{"compound": "Ni10P3Sn", "space_group": "P-3m1", "method": "r2SCAN meta-GGA", "bandwidth of hyperbolic dispersion [eV]": 0.00, "average interband dielectric loss factor ε″ over the 800–2500 nm band": 48}
{"compound": "HfTi5", "space_group": "P-62m", "method": "r2SCAN meta-GGA", "density of states at the Fermi energy including spin-orbit interaction [per eV per atom]": 0.89, "cohesive energy with SOC [eV per atom]": 4.85}